[PBEsol] cubic Na2TaNbO6 (Fm-3m) (remark: doubtful): directionally averaged hole effective mass (harmonic mean) = 1.545 m_e
[rev-vdW-DF2] orthorhombic Sn2SbS2I3 (Cmc2_1): mean atomic volume = 31.9 Å³ per atom
[r2SCAN] monoclinic Nb2Mo3 (C2/m), (100) surface plane, 6.5-Å-thick slab: N(E) within ~0.2 eV of EF = 1.121 states/eV per atom
[PBEsol] MgZnO2 (Pmc21), (010) surface, 11.2 Å film: ionisation energy = 5.18 eV
[PBE+D3(BJ)] orthorhombic WMoSe3Te (Pmn2_1), two-dimensional (2D) nanosheet, 2-layer-thick film (remark: doubtful): ionisation energy = 5.25 eV
[PET-OMat-S (machine-learned potential)] monoclinic InAl5N6 (Cm), neutral Al vacancy (site 1 of 5), 36-atom supercell, elemental reference states: formation energy E_f = 9.13 eV
[PBE] tetragonal Cs2PbCdBr2Cl4 (P4/mmm): heat of formation = -1.47 eV/atom
[PBE+D3(BJ)] beta-zirconium nitride chloride, two-dimensional (2D) nanosheet, 2-layer-thick film: ionisation energy = 6.59 eV
[PBEsol] rhombohedral cadmium tin phosphide (CdSnP2) (R3m), Te substitutional on P (next to 3 Cd and 1 Sn), 12.5% Te doping: lattice parameter a = 4.266 Å, length of lattice vector c = 20.27 Å, average distance from the dopant site to its 4 nearest neighbors = 2.780 Å, relative change in volume per atom = 5.116 %
[PBEsol] GeSi4C (P3m1): heat of formation = 0.30 eV/atom
[PBE+D3(BJ)] trigonal ZrSeTe (P3m1), two-dimensional (2D) nanosheet, 1 monolayer: energy of cleavage = 0.49 J/m^2
[PBEsol] rhombohedral aluminum carbide, neutral C vacancy (6-fold site), simulation box of 28 atoms (remark: doubtful): total magnetization of the cell = 0.463 Bohr magnetons, largest atomic spin magnetic moment = 0.018 Bohr magnetons